Simulation summary

At the transition-state theory on ωB97M-V//r2SCAN+rVV10 level, the reaction C3H9Si* + NH3 → C3H11NSi + H* at a full inhibitor layer of (dimethylamino)trimethylsilane (bound by SiMe3(NMe2) + H* → SiC3H9* + C2H7N; 0.7 per nm²) on methylated amorphous SiO$_{2}$ with 2.8 Si-CH$_{3}$/nm² and 1.4 OH/nm² (model of SiOCH) (supercell area 1.45 nm², p$_{gas}$ = 10 Pa) (remark: r2SCAN+rVV10 missed its lab check on layers' densities and losses; one patch of a glass that a learned potential made; the slab may have a lower form) shows a log10 of the net rate per site in s⁻¹ at 150 °C, for this reaction in the absence of competing ones of -13.5, a log10 of the net rate per site in s⁻¹ at 250 °C, for this reaction in the absence of competing ones of -10.9, a log10 of the net rate per site in s⁻¹ at 350 °C, for this reaction in the absence of competing ones of -9.1 and a log10 of the net rate per site in s⁻¹ at 450 °C, for this reaction in the absence of competing ones of -7.8.

According to ωB97M-V/C-PCM//B3LYP-D4, Si-N bond scission by aqueous H$_{2}$SO$_{4}$ in Si(NHSiH$_{3}$)$_{2}$(OH)-NHSiH$_{3}$ (a model cluster for Si3N4) (3 extra explicit H2O, [preassociated etchant] = 1 M, associative mechanism) (remark: this method missed its lab check; the change with temperature is unreliable; ωB97M-V's Si-N barriers are far below those from measured etch rates) has a log10(k$_{Eyring}$/s⁻¹) per bond at 80 °C with 1 mol/L pre-associated etchant of 9.4 and a log10(k$_{Eyring}$/s⁻¹) per bond at 160 °C with 1 mol/L pre-associated etchant of 7.9.

According to TASK on r2SCAN geometries, diamond-cubic Si (Fd-3m) with 3.12% of its atoms replaced by Sb (1.5×10²¹ cm⁻³) (periodic dopants in charge state q = 0, undoped lattice parameters from r2SCAN, w/o SOC) (remark: not checked against measurements) has an E$_{V}$(doped) − E$_{V}$(undoped) with the host cores aligned of -0.083 eV, a Bloch character retained by the valence band edge of 99 %, a Sb-projected weight of the valence-band edge of 6.3 %, an energy shift of the bottom of the conduction band on doping, with the cores of the host atoms lined up of -0.143 eV, a spectral weight retained by the conduction band edge of 95 % and a CBM weight on Sb of 9.3 %.

According to r2SCAN + T-matrix and Boltzmann transport, vanadium at the silicon position in 3C-silicon carbide [#216] (defect charge +1, conc. 1E20 cm-3, temp. 300 K, relaxation-time approx., w/o free-carrier scattering) (remark: this method missed its lab check on dopants that give free carriers; the defect's scattering is probably a little low; may not be converged in the phonon mesh) has an upper cutoff frequency for 50% of the cumulative phonon thermal conductivity of 3.3 THz and a Λ$_{ph}$ at 50% cumulative κ$_{ph}$ of 990 nm.

At the r2SCAN with spin–orbit coupling + Boltzmann transport with a constant mean free path level, Li$_{2}$Sr$_{3}$ [#136] (structure optimized with r2SCAN) (remark: the same calculation in r2SCAN missed its lab check; the structure isn't fully relaxed; the mean Hall coefficient's sign depends on the scattering that is assumed) shows an ordinary low-field Hall coefficient R$_{H}$ for B ∥ a at 295 K (negative for electrons) of 9.05 ×10⁻¹⁰ m³/C, a 295 K low-field ordinary Hall coefficient (B along c, electrons negative, holes positive) of -10.6 ×10⁻¹⁰ m³/C and an orientationally averaged weak-field ordinary Hall coefficient at 295 K of 2.50 ×10⁻¹⁰ m³/C.

According to HSE06 on r2SCAN+rVV10 geometries, halite-structured Al$_{0.75}$Sc$_{0.25}$N with a cation-site Ca occupancy of 6.25% and compensating nitrogen vacancies making up 2.08% of the N sublattice (zero stress, one Al$_{33}$Sc$_{12}$Ca$_{3}$N$_{47}$ special quasirandom structure (SQS)) (remark: this method missed its lab check) has a theoretical E$_{g}$ (counting any defect levels) of 1.7 eV.

At the r2SCAN with HSE06 band edges level, a titanium interstitial (Ti$_{\mathrm{i}}$) in A-type lanthanum oxide (growth conditions chosen to minimise the dopant's formation energy, Ti chemical potential -0.03 eV referenced to the element) (remark: a lower state may be missing; not checked against measurements) shows a formation energy in the +3 charge state with the Fermi level at the valence band maximum of -7.69 eV, a formation energy in the +2 charge state with the Fermi level at the valence band maximum of -4.85 eV and a formation energy in the +1 charge state with the Fermi level at the valence band maximum of -1.06 eV.

At the transition-state theory on optB88-vdW//r2SCAN+rVV10 level, the reaction Ru(EtCp)2 → C14H17Ru* + H* (by C-H scission; Ru(EtCp)2 = bis(ethylcyclopentadienyl)ruthenium) at a full inhibitor layer of benzenethiol (bound by PhSH → C6H5* + S* + ½ H2; 1.9 per nm²) on bare ruthenium(0001) (supercell area 1.57 nm², p$_{gas}$ = 10 Pa) (remark: not checked against measurements; an unconfirmed saddle; the inhibitors move aside, over an unknown barrier; with estimated vibrations) shows a log10 of the net rate per site in s⁻¹ at 150 °C, for this reaction in the absence of competing ones of -20.7, a log10 of the net rate per site in s⁻¹ at 250 °C, for this reaction in the absence of competing ones of -17.1 and a log10 of the net rate per site in s⁻¹ at 350 °C, for this reaction in the absence of competing ones of -14.6.